crystal	symmetry	functional	result
CuGeIn2O6	P-6m2	DFT (r2SCAN)	largest on-site spin moment 0.741 μ_B
As4Be2SbTa	Pmm2	MACE-MPA-0 (machine-learned potential)	modulus of rigidity (Hill average) 19.97 GPa; Hill-averaged Young's modulus 55.26 GPa; Poisson's ratio from the Hill-averaged bulk and shear moduli 0.383; vL (polycrystal) 4.272 km s⁻¹; vt (polycrystal) 1.858 km s⁻¹; ΘD (elastic) 222.1 K